Q: What does PBEsol+SOC give for ordered Cd0.75Mg0.25S0.5Se0.5 in #35?
A: The hole effective mass (harmonic mean over directions) is 0.298 m_0.

Task: estimate the LDA result for Cd5ZnTe6 in P3m1 (+2.25% biaxial strain in the (11-20) plane, other dimensions held).
Answer: hole effective mass (harmonic mean over directions) 0.133 m_0 and mean biaxial stress (tension positive) 2.196 GPa

Q: What does GGA-PBEsol give for ordered Mg0.6Zn0.4S in #71 (remark: doubtful)?
A: The hole effective mass (harmonic mean over directions) is 0.528 m_0.

Task: estimate the GFN1-xTB (tight binding) result for SnSi5Ge6 in #5.
Answer: hole effective mass (harmonic mean over directions) 0.171 m_0, Voigt–Reuss–Hill shear modulus 36.19 GPa, E_VRH 93.65 GPa, VRH Poisson's ratio 0.294 and empirically predicted hardness H_V 5.464 GPa

Task: estimate the GGA-PBEsol result for Ca2TiSiO6 in Fm-3m (+4.5% biaxial strain in the (001) plane) (remark: doubtful).
Answer: hole effective mass (harmonic mean over directions) 1.094 m_0

Task: estimate the rev-vdW-DF2 result for PbCdTe2 in #8.
Answer: hole effective mass (harmonic mean over directions) 0.227 m_0

Q: What does r²SCAN give for NaLaHfSnO6 in #82 (-1.6% uniaxial strain along [110])?
A: The hole effective mass (harmonic mean over directions) is 1.754 m_0, the E_strain is 2.887 meV/atom and the uniaxial normal stress (compression negative) is -4.311 GPa.

Task: estimate the GGA-PBEsol result for ordered CuIn0.5Al0.5O2 in #164 (+1.6% biaxial strain in the (0001) plane) (remark: doubtful).
Answer: hole effective mass (harmonic mean over directions) 2.946 m_0

Task: estimate the GGA-PBE result for Hf2S3O in #4 (-2.4% biaxial strain in the (001) plane).
Answer: hole effective mass (harmonic mean over directions) 0.527 m_0, E_strain 12.01 meV/atom and mean biaxial stress (tension positive) -4.190 GPa

Task: estimate the LDA result for Zn2PI in #156.
Answer: hole effective mass (harmonic mean over directions) 0.247 m_0, Voigt–Reuss–Hill shear modulus 17.04 GPa, E_VRH 45.12 GPa, stiffness matrix element C11 102.1 GPa and stiffness matrix element C12 45.96 GPa

Q: What does GGA-PBE give for LiMnAsO4 in I-4 (+0.8% uniaxial strain along [001]) (remark: doubtful)?
A: The hole effective mass (harmonic mean over directions) is 8.820 m_0.

Task: estimate the PBE+D3(BJ) result for ordered Cd0.25Mg0.75Te in #8.
Answer: hole effective mass (harmonic mean over directions) 0.346 m_0